Computed values

crystal & symmetry & functional & remark & energy of mixing from GaAlO3 and InAlO3 in the R3c structure [meV/atom] \\
\hline
Al$_2$GaInO$_6$ & R3, #146 & DFT-PBEsol & doubtful: the cell and its end members may not have kept one structure & 16.29 \\